Simulation summary

We ran r²SCAN on Lu3ZrRu4 [C2/m] and found that its mean distance from the Lu site to its 8 nearest neighbours is 2.864 Å.
We ran GGA-PBEsol on fergusonite lutetium orthoniobate [C2/c, monoclinic] and found that its mean distance from the Lu site to its 8 nearest neighbours is 2.304 Å.